Simulation summary

Crystal & Space group & System & Functional & Remark & Result \\
\hline
InAlP2 & R3m & on the lattice of GaAlP2 & DFT-LDA & - & mh* (harmonic average over directions) 0.284 m0 \\
RbK5Cl6 & C2/m, no. 12 & - & DFT (PBEsol) & - & mh* (harmonic average over directions) 1.587 m0 \\
Ge3Si7 & Cm, no. 8 & -1.6% axial strain in the [010] direction & RPBE & - & mh* (harmonic average over directions) 0.182 m0 \\
Zn2Sn3O8 & C2/m, no. 12 & at 1.5 GPa & PBE+D3(BJ) & doubtful & mh* (harmonic average over directions) 5.530 m0 \\
ZnIn2O4 & Fd-3m, no. 227 & with the lattice vectors of ZnGa2O4 & DFT (PBE) & doubtful & mh* (harmonic average over directions) 1.500 m0 \\
Hf2ZrTiS8 & P2/m, no. 10 & - & DFT-LDA & doubtful: the gap is so narrow that the bands may be inverted & mh* (harmonic average over directions) 0.545 m0 \\
Zn5S3SeTe & C222_1, no. 20 & - & vdW-DF-cx & - & mh* (harmonic average over directions) 0.397 m0; energy difference ΔE with respect to the Imm2 ordered configuration -1.920 meV/atom \\
LuTeF & R-3m & - & DFT (PBE) & - & mh* (harmonic average over directions) 0.251 m0 \\